Calculated properties

## gaseous RuCl2F2
PBE0-D3(BJ)//ωB97X-D3(BJ) results
energy of the triplet relative to the quintet: 13.8 kJ/mol
energy of the singlet relative to the quintet: 26.7 kJ/mol